Computed values

4H-SiC (P6_3mc, #186), V_Si-C_Si complex, 4H polytype, charge -1, spin 3/2, on the hexagonal site of Si and the quasi-cubic site of Si, about Cs symmetry, nucleus: Si with 4 C at 1.82 to 1.90 Å, 3.79 Å from the atom with the most spin, mean of 2 alike by PBEsol on HSE06 geometries (remark: the isotropic part lacks core polarization) => isotropic hyperfine constant a(²⁹Si) 7.58 MHz, anisotropic ²⁹Si hyperfine constant b (A∥ = a + 2b) -0.25 MHz
amorphous ternary oxide containing indium and gallium in a mole ratio of 1 to 1, In atom (bonded to 6 O; 3.64 Å from the defect) at interstitial H (charge -1; as H on metal; nearest metals In at 1.9 Å, In at 2.3 Å, In at 2.7 Å, In at 3.2 Å and Ga at 3.4 Å) by DFT (r2SCAN) (remark: such values missed their lab check, which had only other elements; a learned potential made the glass; usually not the lowest form at this charge) => C_Q(¹¹⁵In) -357 MHz, electric field gradient asymmetry parameter 0.37
amorphous phase of In-Ga-Zn-O with 1:3:2 cation stoichiometry, O atom (bonded to 1 In and 2 Ga; 3.88 Å from the defect) at an O vacancy (charge +2; the missing O was bonded to 1 In, 1 Ga and 1 Zn; nearest metals Zn at 1.7 Å, Ga at 2.0 Å, In at 2.3 Å, Ga at 2.6 Å and Ga at 2.8 Å) by HSE06 on r2SCAN geometries (remark: such values missed their lab check; a learned potential made the glass) => C_Q(¹⁷O) 5.28 MHz
MoCp(CO)2 adsorbed on Mo(110) precovered with 11.4 O per nm², slab cell with a surface area of 1.75 nm² by RPBE//rev-vdW-DF2 (remark: the same calculation in rev-vdW-DF2 missed its lab check on clean surfaces; the layer has a lower arrangement that the search missed) => formation energy referenced to solid Mo and gas-phase CH4, H2O and H2 9.35 eV, ΔΔE_ads vs. clean surface (positive = weaker binding) 1.87 eV